Q: What does GGA-PBEsol give for the (0 1 0) surface plane of Cu3SbTe4 (Pmn2_1, No. 31) (14.6 Å film)?
A: The average DOS within approximately ±0.2 eV of the Fermi level is 0.514 states/eV per atom.

Q: What does GGA-PBEsol give for the (1 0 0) surface plane of MnCo4Ni8 (C2/m, No. 12) (11.7 Å film)?
A: The magnetic moment per atom is 1.2 μ_B/atom.

Task: estimate the MS-PBEl result for NiO2F (C222_1, No. 20) (remark: doubtful: it includes the strain energy of another functional's geometry).
Answer: ΔHf -0.6 eV atom⁻¹

Q: What does r²SCAN+SOC give for the (010) surface of Y2ScZr3N6 (C2/m) (14.7 Å film)?
A: The average DOS within approximately ±0.2 eV of the Fermi level is 0.383 states/eV per atom.

Task: estimate the DD-RSH-CAM result for Cd2SSe (I212121).
Answer: calculated largest spacing between adjacent energy levels near the Fermi level 2.159 eV and calculated gap between the highest occupied and lowest unoccupied levels 2.159 eV

Q: What does PET-OMat-S (machine-learned potential) give for N_{i}⁰ in Ca3Ag2Al9 (C2/m, No. 12) (28-atom cell, from the pure elements)?
A: The energy of formation is -1.0 eV.

Task: estimate the GGA-PBEsol result for the (0 0 1) surface plane of VCr2 (I4/mmm, No. 139) (12.9 Å film).
Answer: surface energy γ 3.9 J/m^2

Q: What does HSE06+D3 give for a freestanding sheet of Sb2AsS2 (C2/m, No. 12) (1 layer)?
A: The calculated minimum vertical band gap is 1.796 eV.

Q: What does GGA-PBEsol give for Te_{Cl} (site 2 of 2) in Rb4AuICl2 (P2/m, No. 10) (1 in 8)?
A: The substitution energy is 3.5 eV.

Task: estimate the GGA-PBEsol result for the (0 1 0) surface plane of La6SbBi5 (C2/m, No. 12) (6.9 Å film).
Answer: work function 3.5 eV

Q: What does r²SCAN give for Lu_{W} in hexagonal tungsten carbide (P-6m2, No. 187) (1 in 18)?
A: The lattice parameter along the a axis is 2.932 Å, the lattice constant c is 2.844 Å, the average distance from the dopant site to its 6 nearest neighbors is 2.313 Å and the change in cell volume per atom is 1.642 %.

Q: What does r²SCAN give for V_{Mn}⁰ in MnAl5 (P6_322, No. 182) (36-atom cell)?
A: The average DOS within approximately ±0.4 eV of the Fermi level is 0.424 states/eV per atom, the spin polarisation near the Fermi level is 3.15 %, the cell spin magnetic moment is 8.582 μ_B and the largest on-site spin moment is 2.439 μ_B.

Q: What does r²SCAN+SOC give for the (110) surface of FePt2Au (P4/mmm) (3.9 Å film)?
A: The work function is 5.3 eV.

Task: estimate the GGA-PBEsol result for ordered Sn0.125Ge0.875Te (Pm, No. 6).
Answer: calculated gap between the highest occupied and lowest unoccupied levels 0.198 eV

Task: estimate the PBEsol+D3(BJ) result for the (1 1 0) surface plane of cadmium germanium nitride (I-42d, No. 122) (6.9 Å film).
Answer: EA 4.6 eV

Task: estimate the HSE06 result for a neutral Al vacancy (next to 6 Al, 6 Pt and 1 Rh) in RhPt3Al4 (R3) (32-atom cell).
Answer: average DOS within approximately ±0.4 eV of the Fermi level 0.359 states/eV per atom